fluorinated wurtzite ZnO(10-10), with 11.9 F per nm², surface Zn atom (bonded to 2 F and O, and to Cl of the adsorbate; 0.1 Å below the adsorbate-free surface's top heavy atom; one of 2 alike) beside reacted SiHCl3 (split into Cl2HSi (on O) and Cl (on Zn)), coverage 0.75 per nm² by PBEsol ΔSCF on r2SCAN+rVV10 geometries (remark: its lab check passed, but had no case like this; the surface is metastable, as it has a lower form; other products may be lower) => ΔE_B(Zn 2p3/2) relative to the substrate line 0.81 eV
bond scission of adsorbed CH2CH2I that gives CH2CHI* and H* on platinum (111) by harmonic transition-state theory on RPBE//rev-vdW-DF2 => log10(k_1/s⁻¹), forward step, T = 200 °C 2.1, log10(k_1/s⁻¹), forward step, T = 300 °C 4.0, log10(k_1/s⁻¹), forward step, T = 400 °C 5.3, base-10 logarithm of the per-site reverse rate constant in s⁻¹ at 300 °C and unit coverages 2.5
an O vacancy with added N near the interface of amorphous SiO2 on amorphous InGaZnO4, 1.2 Å into the amorphous InGaZnO4 from interface 2 by HSE06 (remark: one site in one model; the defect moves or rebonds away from this site; includes a wider rearrangement of the stack; an unsure charge correction; this method missed its lab check) => +5/+4 trap level above the valence band edge of amorphous InGaZnO4 1.37 eV
reaction Al(N(CH3)2)2(dmap)* → Al(N(CH3)2)(dmap)* + N(CH3)2* on Al-terminated Ni2Al3(10-11), dmap: 1-dimethylamino-2-propoxide by r2SCAN+rVV10//rev-vdW-DF2 (remark: the same calculation in rev-vdW-DF2 missed its lab check; the barrier may be far too high, as the path may not begin at the reactant's lowest pose) => intrinsic activation energy of the surface step, from the adsorbed reactant 1.08 eV, E_TS relative to the gas-phase reactant -2.11 eV
cubic BN (F-43m) containing 2.7×10²¹ cm⁻³ substitutional C on N sites (3.12% site fraction), periodic array of neutral dopants, at the undoped r2SCAN lattice, site symmetry -43m, no spin-orbit coupling by LAK on r2SCAN geometries (remark: not checked against measurements; another form is close in energy, and other methods may prefer it) => E_V − E_F (undoped host with the same number of holes in jellium) 0.326 eV
reaction Rh(CH2CHCHCH2)(Cp)* + H* → Rh(CH2CHCHCH2)* + CpH* on Rh(100) by rev-vdW-DF2 (remark: the saddle is only one stage's, and another may be higher; DFT didn't follow the whole path) => stretched Rh-C bond length in the TS geometry (bond breaking) 2.05 Å, C-H separation at the saddle point for the nascent bond 1.48 Å, rigid-slab imaginary frequency at the first-order saddle point, given as a positive number 920 cm⁻¹, q_ads(TS), net Bader charge -0.18 e, ZPVE correction to the forward barrier height 0.07 eV
free-standing (210) slab of antipolar orthorhombic (Pbca) Hf0.5Zr0.5O2 with 8 cation layers, indexed on a 10.0 × 5.2 × 5.1 Å cell, Hf and Zr in alternate planes, with 6 H2O taken up on each face per 73 Å² cell by r2SCAN+rVV10 (remark: not checked against measurements; sensitive to the arrangement of H) => effective coordination number (ECoN) of cation layer 7 from the higher-vacuum-level surface 6.8, effective coordination number (ECoN) of cation layer 8 from the higher-vacuum-level surface 6.8
gaseous Hf(vinyl)(NMe2)3, name: tris(dimethylamido)(vinyl)hafnium by ωB97M-V without VV10//ωB97X-D3(BJ) => molecular dipole moment 1.39 D
amorphous oxide of In and Zn in the atomic ratio 1:5, Zn atom (neighbours O at 1.87, 1.96, 2.04, 2.07 and 2.45 Å; nearest metal Zn at 2.74 Å; 3.59 Å from the defect) at interstitial H (charge +1; as a hydroxyl; nearest metals Zn at 2.2 Å, Zn at 2.3 Å, Zn at 2.4 Å, Zn at 2.5 Å and Zn at 2.6 Å) by r²SCAN (remark: not checked against measurements; a learned potential made the glass; without the cell's charged background, about 0.2 eV higher per unit of positive charge; with the core hole its sign may differ) => initial-state contribution to the Zn 1s binding energy shift from the average over Zn atoms in the defect-free film -0.02 eV, change in the atom's initial-state Zn 1s binding energy on introducing the defect 0.35 eV
lone Sn adatom on stepped Zn(0001) at the B step (triangular microfacet) by transition-state theory on r2SCAN+rVV10 (remark: this method missed its lab check on barriers; only a scale, as the barrier is under 3 kT) => hop frequency per pathway along the bottom of the step at 400 °C 8.2e+10 s⁻¹
PtAl2 in Fm-3m, Sn migration by the vacancy mechanism, on Al's site, paired with a vacancy of Al by RPBE on r2SCAN geometries (remark: not checked against measurements) => solute–vacancy binding energy (positive = attractive) 0.24 eV
reaction Ru(chd)(CO)3* → Ru(cyclo[CH2CHCHCHCHCH])(CO)3* + H* on Al-terminated RuAl(100) precovered with 6.2 CH3 per nm², 1.61 nm² cell, chd: 1,3-cyclohexadiene by rev-vdW-DF2 (remark: this method missed its lab check on clean surfaces' barriers; the barrier may be too high, as the path starts above the reactants' lowest state; it binds differently on the clean surface) => change in apparent activation energy relative to the clean surface, both measured from the gas phase 2.18 eV